| crystal | symmetry | system | functional | remark | result |
|---|---|---|---|---|---|
| Zr2Se | #194 | (11-20) facet, slab thickness = 6.9 Å | HISS | - | D(E) averaged from about 0.2 eV below to about 0.2 eV above EF 0.463 states/eV per atom |
| Mg2Zr2Zn | #139 | (001) facet, slab thickness = 10.3 Å | r²SCAN+D3(BJ) | - | D(E) averaged from about 0.2 eV below to about 0.2 eV above EF 0.671 states/eV per atom |
| Mg7In2Ga2 | #12 | (100) facet, slab thickness = 6.8 Å | rMS-RPBEl | - | D(E) averaged from about 0.2 eV below to about 0.2 eV above EF 0.443 states/eV per atom |
| Fe2Co2Ni | #160 | (11-20) facet, slab thickness = 3.7 Å | HSE12s | - | D(E) averaged from about 0.2 eV below to about 0.2 eV above EF 0.148 states/eV per atom; spin polarization near EF 96.06 %; highest spin magnetic moment among all atomic sites 3.436 μB |
| TiMo2 | #139 | (110) facet, slab thickness = 4.4 Å | r²SCAN | - | D(E) averaged from about 0.2 eV below to about 0.2 eV above EF 1.494 states/eV per atom |
| YPd2Au8 | - | (100) film, about 7 Å thick (on the ordered crystal's own axes), with Cu for the outermost Au | MVS | doubtful | D(E) averaged from about 0.2 eV below to about 0.2 eV above EF 0.406 states/eV per atom |
| Ta2V2C3 | #12 | (001) facet, slab thickness = 5.0 Å | GGA-PBEsol | - | D(E) averaged from about 0.2 eV below to about 0.2 eV above EF 0.660 states/eV per atom |
| HfZrRuRh | #216 | (110) facet, slab thickness = 6.9 Å | r²SCAN | doubtful | D(E) averaged from about 0.2 eV below to about 0.2 eV above EF 0.555 states/eV per atom |
| Fe5Ga | #12 | (110) facet, slab thickness = 10.4 Å | HISS | - | D(E) averaged from about 0.2 eV below to about 0.2 eV above EF 0.267 states/eV per atom; spin polarization near EF 2.24 %; highest spin magnetic moment among all atomic sites 3.157 μB |
| Rh3NiB2 | #12 | (100) facet, slab thickness = 5.5 Å | GGA-PBEsol | - | D(E) averaged from about 0.2 eV below to about 0.2 eV above EF 1.251 states/eV per atom |
| NiCu2Si | #119 | - | r²SCAN | - | D(E) averaged from about 0.2 eV below to about 0.2 eV above EF 0.396 states/eV per atom; mean Fermi speed 7.382 10⁵ m/s |
| La3Pt2CuIn3 | #189 | (10-10) facet, slab thickness = 6.7 Å | HSE06 | doubtful | D(E) averaged from about 0.2 eV below to about 0.2 eV above EF 0.475 states/eV per atom |